PdPt3Ge4 (space group Pm) / WC / density of electronic states g(E) within roughly 0.4 eV on either side of the Fermi level 0.274 states/eV per atom
B20 nickel monosilicide, Ge incorporated on the Si sublattice, 25% Ge substitution / GGA-PBEsol / density of electronic states g(E) within roughly 0.4 eV on either side of the Fermi level 0.382 states/eV per atom